Calculated properties

Compound, System, Theory, Result
the first transition state in the aqueous cleavage of the Si-O bond of Si(OH)3-OSi(NH2)3 (a cluster model of silicon oxynitride) by HF with H3O⁺, "3 further explicit waters, etchant at 1 mol/L, its parts already together, associative path; at this point: Si-F forms", ωB97M-V/SMD//B3LYP-D4, Si–O(leaving group) Wiberg bond index 0.64; IAO charge on the central Si atom 1.93 e; net atomic charge of the leaving O from IAO population analysis -0.99 e; bond order (Wiberg) of the nascent Si–F bond 0.21
"intermediate of the Si(OH)₃-OSiH₃ + H₃PO₄ reaction (SiO₂ cluster model, Si–O cleavage, in water)", "no further explicit waters, etchant at 1 mol/L, associative path; at this point: adduct", ωB97M-V/SMD//B3LYP-D4, Si–O(leaving group) Wiberg bond index 0.31; IAO charge on the central Si atom 1.90 e; net atomic charge of the leaving O from IAO population analysis -0.81 e
first transition state in the aqueous cleavage of the Si-O bond of Si(CH3)2(OH)-OH (a cluster model of a low-k organosilicate) by acid hydrolysis with H3O⁺, "3 further explicit waters, etchant at 1 mol/L, associative path; at this point: Si-O forms and H transfer", ωB97M-V/SMD//B3LYP-D4, Si–O(leaving group) Wiberg bond index 0.50; IAO charge on the central Si atom 1.69 e; net atomic charge of the leaving O from IAO population analysis -0.71 e; bond order (Wiberg) of the nascent Si–O bond 0.18
first intermediate for cleavage by aqueous F⁻ of the Si–O bond joining Si(OH)F₂ to OSiH₃ in a SiO₂ cluster model, "4 further explicit waters, etchant at 1 mol/L, associative path; at this point: adduct", ωB97M-V/SMD//B3LYP-D4, Si–O(leaving group) Wiberg bond index 0.67; IAO charge on the central Si atom 1.98 e; net atomic charge of the leaving O from IAO population analysis -1.03 e